First-principles data

MnAg5Al (No. 123)
functional: SevenNet-l3i5 (machine-learned potential)
remark: doubtful: it relaxed to a cell whose proportions differ from the given one's by over 8%
bulk modulus: 88 GPa

Sc4Co2Cu (No. 166)
functional: MACE-MPA-0 (machine-learned potential)
bulk modulus: 82 GPa

MgAg2GeS4 (I-42m)
functional: PET-OMat-S (machine-learned potential)
bulk modulus: 56 GPa

Co2N (Pbcn)
functional: r2SCAN meta-GGA
bulk modulus: 290 GPa

Zr3NbAl2C2 (No. 156), in the Zr3NbIn2C2 lattice
functional: DFT (PBEsol)
bulk modulus: 107 GPa

cubic perovskite BaNbO3
functional: DFT-LDA
bulk modulus: 201 GPa

Pt2AgCu3 (No. 123)
functional: HSE06 hybrid DFT
bulk modulus: 154 GPa

Li2ThN2 (No. 164)
functional: DFT (PBEsol)
bulk modulus: 120 GPa

BaBiSbO6 (No. 149), in the BaBiAsO6 lattice
functional: r2SCAN meta-GGA
bulk modulus: 122 GPa

Ga2Sn4BiAs (P1)
functional: r2SCAN meta-GGA
bulk modulus: 45 GPa

Ba4SrPbN2Bi2 (No. 65)
functional: DFT (PBEsol)
bulk modulus: 43 GPa

Rh2Pt7 (No. 69), in the Co2Pt7 lattice
functional: DFT (PBEsol)
bulk modulus: 348 GPa